DFT results

With r2SCAN on HSE06 geometries, we obtain for a defect pair of an yttrium-on-lanthanum substitution and an yttrium-on-lanthanum substitution in A-lanthanum(III) oxide (charge +1, spin 1/2, about Cs symmetry, nucleus: La with 7 O at 2.31 to 3.07 Å, 3.07 Å from the atom with the most spin, mean of 2 alike) (remark: the isotropic part lacks core polarization) an isotropic HFCC for lanthanum-139 of -3.85 MHz and an anisotropic ¹³⁹La hyperfine coupling constant b (A∥ = a + 2b) of 4.00 MHz.